DFT-r2SCAN predicts that B on Sn's site in rutile SnO2 (P42/mnm) (charge -1, B relaxed off the site, like an interstitial beside a vacancy) has a B–O distance (6th nearest O among the neighbors of B and of its original site) of 2.98 Å and a stretching constant k(B–O) for the 6th nearest O among atoms neighboring B or its starting site of -0.7 eV/Å².
DFT-PBEsol predicts that a substitutional boron impurity at the zirconium site (B_Zr) in monoclinic zirconium(IV) oxide (P2_1/c) (relaxed off-site B, interstitial–vacancy-like configuration, defect charge -1) has a distance r(B–O) to the nearest O (counting atoms neighbouring B or its initial position) of 1.37 Å, a stretching constant k(B–O) for the nearest O among atoms neighboring B or its starting site of 24.9 eV/Å², a d(B–O) for the 2nd closest O neighboring B or its starting site of 1.38 Å, a B–O bond-stretching force constant k (2nd closest O among the neighbours of B and of its original site) of 22.4 eV/Å², a 3rd shortest B–O distance, counting neighbors of B and of its unrelaxed position of 1.41 Å and a B–O stretching force constant for the 3rd nearest O among the neighbors of B and of its initial site of 19.3 eV/Å².